Simulation summary

Calculations on NaAcO$_2$ (P2$_1$/c, monoclinic) with r²SCAN+rVV10 yield a formation enthalpy of -2.82 eV atom⁻¹.
Calculations on Y$_2$Hg$_9$Ge$_4$F$_{24}$ (P$\bar{3}$, trigonal) with r²SCAN+D4 yield a ρ$_{calc}$ of 7.05 g cm⁻³, a formation energy with respect to competing phases of 35 meV per atom and a DOS at the Fermi level of 0.05 per eV per atom.
With r²SCAN+rVV10, we obtain for Ga$_2$PSe (0001) (P$\bar{3}$m1, trigonal) a surface energy of 0.13 J m-2.
Calculations on InGaN$_2$ (Pna2$_1$, orthorhombic) (gap: HSE06, wavelength: 193, period: 100, width: 30, height: 150) with an index that was given by hand (remark: with an index that was given by hand) yield an extinction ratio of the wire-grid polariser at a wavelength of 193 nm of 59.5 dB, a wire grid polarizer transmission (193 nm) of 28 %, a refractive index n of the film at 193 nm of 2.21 and a thin-film extinction coefficient (k) at λ = 193 nm of 1.18.
With r²SCAN+rVV10, we obtain for Cd$_2$PI (211) (I$\bar{4}$2d, tetragonal) a surface energy of 0.50 J m-2.
With r2SCAN, we obtain for K$_2$SrBeI$_4$Br$_2$ (C2/c, monoclinic) a shear elastic modulus of 4 GPa and a Young modulus of 12 GPa.
Calculations on PaRuGe (Pnma, orthorhombic) with r2SCAN yield a shear elastic modulus of 48 GPa and a Young modulus of 130 GPa.
Calculations on BaLa2Th(BO3)4 (P-1) (temperature: 300) with r2SCAN yield a r2SCAN phonon thermal conductivity κ$_{ph}$ in the direction of best heat conduction at room temperature of 2.27 W/m-K, a direction-averaged phonon thermal conductivity of the isotopically pure crystal at room temperature from the Boltzmann transport equation with r2SCAN of 2.25 W/m-K, a Γ$_{4ph}$/Γ$_{total}$ of heat-carrying phonons at room temperature (r2SCAN, BTE) of 10.8 %, a r2SCAN BTE mean free path Λ$_{50}$ at 50% thermal conductivity accumulation at room temperature of 25.7 nm, a lattice thermal conductivity along the a axis at room temperature from the Boltzmann transport equation with r2SCAN of 2.05 W/m-K and a lattice thermal cond. κ$_{latt}$ ∥ b (T = 300 K, r2SCAN, Boltzmann eq.) of 1.99 W/m-K.